Computed values

When Cd vacancy in HgCdTeSe (R3m) (in the growth that favours it most) is calculated with r2SCAN+rVV10 with HSE06 band edges, the charge-state 0 formation energy (E_F at the VB maximum) is 1.33 eV, the charge-state -1 formation energy (E_F at the VB maximum) is 1.36 eV and the charge-state -2 formation energy (E_F at the VB maximum) is 1.46 eV.

We ran r2SCAN with HSE06 band edges on F incorporated on the O sublattice in gamma-TeO2 (site 4a at 0.17 0.25 0.22, in the growth that favours it most) and found that its charge-state +1 formation energy (E_F at the VB maximum) is -1.77 eV, its charge-state 0 formation energy (E_F at the VB maximum) is 1.27 eV and its charge-state -1 formation energy (E_F at the VB maximum) is 3.73 eV.

When an Al antisite on the As site in monoclinic strontium aluminum arsenide (Sr3Al2As4) (C2/c, #15) (site 8f at 0.12 0.32 0.02, in the growth that favours it most) is calculated with r2SCAN+rVV10 with HSE06 band edges, the charge-state -2 formation energy (E_F at the VB maximum) is 4.37 eV.

When a F-site vacancy in tetragonal SrCuSF (P4/nmm, #129) (in the growth that favours it most) is calculated with r2SCAN with HSE06 band edges, the charge-state +1 formation energy (E_F at the VB maximum) is 0.48 eV, the charge-state 0 formation energy (E_F at the VB maximum) is 2.51 eV and the charge-state -1 formation energy (E_F at the VB maximum) is 5.87 eV.